First-principles data

formula; symmetry; case; lab value; functional; remark; E_surf [J m-2]
Rb3Ga6Ge7As4(110) slab; F-43m; -; -; r2SCAN+rVV10; -; 0.71
FeRuGe3(102) slab; P-4c2; -; -; DFT (r2SCAN); may be polar; 1.28
Sr2CoAlO5(101) slab; Ima2; -; -; DFT (r2SCAN); may be polar; 1.20
hexagonal close-packed zinc(0001) slab; -; -; surface energy = 0.575 J/m² (hcp, single crystal, (0001) face, cleavage); DFT (r2SCAN); -; 0.39
Ga2ZrSe2S2(11-20) slab; P3m1; -; -; DFT (r2SCAN); -; 0.71
LiCoP; Pnma; (102) surface, no spin; -; DFT (r2SCAN); -; 1.29
NbVCo2Si2(001) slab; P-4m2; NM calculation; -; DFT (r2SCAN); may be polar; 2.90
K2HF(10-14) slab; R-3m; -; -; DFT (r2SCAN); -; 0.19
palladium(II) fluoride(110) slab; Pa-3; -; -; DFT (r2SCAN); -; 0.85
BaB2C5(100) slab; Amm2; -; -; r2SCAN+rVV10; -; 0.83
ordered Cd0.25Zn0.75O(100) slab; P2_1; -; -; DFT (r2SCAN); -; 1.06
Ti6TaRu7(02-21) slab; R-3; -; -; DFT (r2SCAN); -; 2.95
LuNi3Cu2(0001) slab; R3m; NM calculation; -; DFT (r2SCAN); -; 1.92
HoScReOs3; R3m; (0001) surface; -; DFT (r2SCAN); -; 2.48
ScRu3Be2Al6(20-21) slab; P6/mmm; -; -; DFT (r2SCAN); -; 1.75
CdBeSiTe4(121) slab; I-4; -; -; r2SCAN+rVV10; -; 0.46
DyIn3O6; Pcca; (011) surface; -; DFT (r2SCAN); -; 1.31
PbRh4O8(0001) slab; R-3m; -; -; DFT (r2SCAN); -; 0.29
TiMnCo(112) slab; Imma; -; -; DFT (r2SCAN); -; 2.36
W3OsC2(0001) slab; P-6m2; -; -; DFT (r2SCAN); -; 3.09
ordered In0.2Al0.8(0001) slab; P-3; -; -; DFT (r2SCAN); -; 0.36
B2 YIr; Pm-3m; (211) surface; -; DFT (r2SCAN); -; 1.68
SnTe; Pnma; (100) surface; -; DFT (r2SCAN); -; 0.17
GaRhO3(10-16) slab; P6_3/mmc; -; -; DFT (r2SCAN); may be polar; 1.92